DFT results

With LAK on r²SCAN geometries, we obtain for an O atom (bonded to 2 In and 1 Ga; 2.47 Å from the defect) at interstitial H (charge +1; as a hydroxyl; nearest metals Ga at 2.4 Å, Ga at 2.6 Å, In at 2.7 Å, In at 2.8 Å and In at 2.8 Å) in am-InGaZnO4 (remark: such values missed their lab check; a learned potential made the glass) a ¹⁷O NMR quadrupolar coupling parameter C_Q of 5.11 MHz.
Calculations on an O atom (bonded to 1 Ga and 2 Zn; 2.73 Å from the defect) at an O vacancy holding one H (charge +1; as H on metal; the missing O was bonded to 1 In and 3 Zn; nearest metals In at 2.0 Å, Zn at 2.1 Å, Zn at 2.2 Å, Zn at 2.7 Å and Zn at 3.2 Å) in amorphous indium gallium zinc oxide with an atomic ratio of In:Ga:Zn = 3:1:1 with HSE06 on r²SCAN geometries (remark: such values missed their lab check; a learned potential made the glass; the sign means little, as η is near 1) yield a ¹⁷O NMR quadrupolar coupling parameter C_Q of -4.39 MHz.
With r2SCAN, we obtain for an O atom (bonded to 1 Ga and 3 Zn; 3.12 Å from the defect) at an O vacancy (charge +2; the missing O was bonded to 2 Ga and 2 Zn; nearest metals Zn at 1.6 Å, Zn at 2.1 Å, Ga at 2.4 Å, Ga at 2.9 Å and Zn at 3.1 Å) in amorphous GaZnO_x (Ga/Zn = 1/2) (remark: such values missed their lab check; a learned potential made the glass; includes a lasting rearrangement of the glass) a ¹⁷O NMR quadrupolar coupling parameter C_Q of -2.76 MHz and an EFG tensor asymmetry of 0.03.
With LAK on r²SCAN geometries, we obtain for an O atom (bonded to 2 In and 2 Ga; 3.00 Å from the defect) at an O vacancy (charge +2; the missing O was bonded to 2 In and 1 Ga; nearest metals In at 2.1 Å, Ga at 2.4 Å, In at 2.8 Å, In at 3.1 Å and In at 3.5 Å) in amorphous InGaO_x (In/Ga = 3/1) (remark: such values missed their lab check; a learned potential made the glass; includes a lasting rearrangement of the glass) a ¹⁷O NMR quadrupolar coupling parameter C_Q of 2.46 MHz.